SrGeS2 in R-3m was studied in PET-OMat-S (machine-learned potential), where its K_0 equals 55 GPa.
Al5P3As2 in Imm2 was studied in r2SCAN meta-GGA, where its K_0 equals 85 GPa.
Mn5S4Se in Cm was studied in SevenNet-0 (machine-learned potential) (remark: not the ground state), where its K_0 equals 55 GPa.
SrNiAlGe2 in I4mm was studied in MACE-MPA-0 (machine-learned potential), where its K_0 equals 70 GPa.
InZrCu4 in F-43m was studied in DFT (PBEsol), where its K_0 equals 144 GPa.
HfTa3Nb2C6 in P3m1 was studied in MACE-MPA-0 (machine-learned potential), where its K_0 equals 348 GPa.
ordered Mg0.75Cd0.25O in P4/nmm was studied in SevenNet-0 (machine-learned potential), where its K_0 equals 155 GPa.
ordered KSe0.75S0.25 in P3m1 was studied in PBE0, where its K_0 equals 15 GPa.
Cd4Zn2Se3STe2 in C2 was studied in DFT (PBEsol), where its K_0 equals 53 GPa.
MnPd2 in Immm was studied in MACE-MPA-0 (machine-learned potential) (remark: not the ground state), where its K_0 equals 138 GPa.
Within MACE-MPA-0 (machine-learned potential), SrHg2Al2 in I4/mmm is found to have a K_0 of 53 GPa.
Ag2MgSiO4 in C2/m was studied in DFT (PBEsol), where its K_0 equals 153 GPa.